DFT results

At the r2SCAN molecular dynamics level, the recoil ejection of Pd from the surface of bare Pd(110) slab (kick along the outward normal to the Pd atom, which has 7 Pd-Pd bonds to the surface and is outermost, 0.86 nm² cell at 0 K, one trajectory after a recoil of 5.061 eV) shows a magnetic moment within the Pd's atomic spheres (at 196.98 fs) of 0.10 μB and a magnetic moment within the Pd's atomic spheres (at 250.98 fs) of 0.04 μB.